Computed values

Crystal & Case & Method & Shortest adsorbate-surface Ru-Ru bond length [Å] & Minimum adsorbate–surface Ru–Al distance [Å] & Minimum adsorbate–surface C–Ru distance [Å] & Minimum adsorbate–surface O–Al distance [Å] & Minimum adsorbate–surface O–Ru distance [Å] & Longest C-C bond length in the adsorbate [Å] \\
\hline
Ru(acac)3 adsorbed on Al/Ru-terminated RuAl(110) & acac: acetylacetonate & rev-vdW-DF2 & 2.64 & 2.66 & 2.17 & 1.91 & 2.05 & 1.52 \\